Simulation summary

SevenNet-0 (machine-learned potential) run on Nb2TiN3 [I4/mmm, No. 139] finished: lowest optical phonon at the zone centre (negative if imaginary) = -64.30 cm⁻¹
WC run on ringwoodite (magnesium orthosilicate) finished: lowest optical phonon at the zone centre (negative if imaginary) = 198.3 cm⁻¹
WC run on hexagonal cadmium telluride, under an applied pressure of 0.5 GPa finished: lowest optical phonon at the zone centre (negative if imaginary) = 22.58 cm⁻¹
DFT-PBEsol run on LiBTe2 [R3m] finished: lowest optical phonon at the zone centre (negative if imaginary) = 24.87 cm⁻¹
AM05 run on SiC [R-3m], +1.6% uniaxial strain along [11-20], other dimensions held finished: lowest optical phonon at the zone centre (negative if imaginary) = 192.1 cm⁻¹
DFT-PBEsol run on Al2PCl [R-3m, No. 166], constrained to the In2PCl lattice finished: lowest optical phonon at the zone centre (negative if imaginary) = -119.0 cm⁻¹
PET-MAD-S 1.6+D3(BJ) (machine-learned potential) run on BiSbSe3 [Cm, No. 8] finished: lowest optical phonon at the zone centre (negative if imaginary) = 43.60 cm⁻¹
GFN1-xTB (tight binding) run on ZrSe2 [P-3m1] (remark: doubtful: it relaxed to a cell whose proportions differ from the given one's by over 8%) finished: lowest optical phonon at the zone centre (negative if imaginary) = 132.1 cm⁻¹
DFT-PBE run on TiCu [P-6m2, No. 187] finished: lowest optical phonon at the zone centre (negative if imaginary) = 115.2 cm⁻¹
PET-OMat-S (machine-learned potential) run on Cs2LiInCl4 [P4mm, No. 99] finished: lowest optical phonon at the zone centre (negative if imaginary) = -31.02 cm⁻¹
DFT-PBEsol run on Al2Cu [I4/mmm], at 3 GPa finished: lowest optical phonon at the zone centre (negative if imaginary) = 175.5 cm⁻¹
MACE-MPA-0 (machine-learned potential) run on Heusler Rh2CuSn, (001) in-plane biaxial strain of +1.2% finished: lowest optical phonon at the zone centre (negative if imaginary) = 153.0 cm⁻¹
DFT-PBE run on MgCaF4 [Cmmm] finished: lowest optical phonon at the zone centre (negative if imaginary) = 68.37 cm⁻¹
MACE-MPA-0 (machine-learned potential) run on BaAg2ZrTe4 [Cmm2], at 4 GPa (remark: doubtful: it relaxed to a cell whose proportions differ from the given one's by over 8%) finished: lowest optical phonon at the zone centre (negative if imaginary) = 30.17 cm⁻¹
DFT-PBEsol run on ordered W0.5Mo0.5Te2, nanosheet, biaxially strained in plane by +1.6% finished: lowest optical phonon at the zone centre (negative if imaginary) = 71.09 cm⁻¹
DFT-PBEsol run on MgLiBi [F-43m, No. 216] finished: lowest optical phonon at the zone centre (negative if imaginary) = 127.8 cm⁻¹
DFT-PBE run on ordered PbZnTe0.5Se1.5 [Fmm2, No. 42] finished: lowest optical phonon at the zone centre (negative if imaginary) = 35.90 cm⁻¹
PBE+D3(BJ) run on Zn2Cl3Br [P3m1] finished: lowest optical phonon at the zone centre (negative if imaginary) = 18.70 cm⁻¹, mean electronic relative permittivity = 3.800
MACE-MPA-0 (machine-learned potential) run on BaPbZrSnO6 [Pmmm] finished: lowest optical phonon at the zone centre (negative if imaginary) = -110.1 cm⁻¹
PET-OMat-S (machine-learned potential) run on Sc3Zn [Pm-3m] finished: lowest optical phonon at the zone centre (negative if imaginary) = 122.8 cm⁻¹
DFT-PBE run on SnMgO2 [P4/nmm, No. 129] finished: lowest optical phonon at the zone centre (negative if imaginary) = 24.44 cm⁻¹, mean electronic relative permittivity = 6.300, long-wavelength refractive index (mean over directions) = 2.510, birefringence (extraordinary less ordinary index) = -0.316
DFT-PBEsol run on CuPt-ordered In0.5Ga0.5Sb, (0001) in-plane biaxial strain of -1.5% finished: lowest optical phonon at the zone centre (negative if imaginary) = 33.48 cm⁻¹
PET-MAD-S 1.6+D3(BJ) (machine-learned potential) run on YSc2AlN4 [R3m, No. 160] finished: lowest optical phonon at the zone centre (negative if imaginary) = 130.8 cm⁻¹
Stillinger-Weber (force field) run on 2H-zinc sulphide, under uniaxial strain of +1.5% in the [0001] direction finished: lowest optical phonon at the zone centre (negative if imaginary) = 83.64 cm⁻¹
MACE-MPA-0 (machine-learned potential) run on MoCoGe [P-62m, No. 189] finished: lowest optical phonon at the zone centre (negative if imaginary) = 52.80 cm⁻¹
DFT-PBEsol run on In2AlSb2As [P3m1] finished: lowest optical phonon at the zone centre (negative if imaginary) = 31.82 cm⁻¹
DFT-PBE run on ordered Sn0.25Si0.75 [P-4m2, No. 115], under uniaxial strain of +1.5% in the [110] direction finished: lowest optical phonon at the zone centre (negative if imaginary) = 97.96 cm⁻¹
GFN1-xTB (tight binding) run on ordered InP0.25As0.75 [R3m, No. 160] finished: lowest optical phonon at the zone centre (negative if imaginary) = 10.86 cm⁻¹
PET-MAD-S 1.6 (machine-learned potential) run on Pt3Cu [Pmmm], at 10 GPa finished: lowest optical phonon at the zone centre (negative if imaginary) = 83.50 cm⁻¹
MACE-MPA-0 (machine-learned potential) run on La2PbSnO6 [R-3, No. 148] finished: lowest optical phonon at the zone centre (negative if imaginary) = 66.60 cm⁻¹
DFT (LDA) run on ZnSiN2 (zinc silicon nitride) [P-6m2, No. 187] finished: lowest optical phonon at the zone centre (negative if imaginary) = -234.6 cm⁻¹
rigid-ion Morse (force field) run on ordered Sn0.5Ge0.5O2 [Cmmm, No. 65], under uniaxial strain of +4.5% in the [100] direction finished: lowest optical phonon at the zone centre (negative if imaginary) = 184.7 cm⁻¹